Calculated properties

Task: estimate the r²SCAN result for KLaZrTiO6 (space group I-4) (-1.5% biaxial strain in the (001) plane).
Answer: elastic strain energy 6.128 meV/atom and average in-plane normal stress (+ tensile, − compressive) -4.903 GPa